Ti3Nb2 (I4/mmm), (001) surface | RPBE | ΔE_H (RPBE): -0.86 eV